Simulation summary

formula	symmetry	theory	result
tetragonal BaAuIn₆	#123	DFT (r2SCAN)	closest In–In contact distance 2.79 Å; NN Au–In separation 2.90 Å; NN Ba–In separation 3.77 Å
orthorhombic Ba₇Al₄Si₉	#42	DFT (r2SCAN)	mean Ba Bader volume 29.2 Å^3; mean Al Bader volume 13.7 Å^3; mean Si Bader volume 33.8 Å^3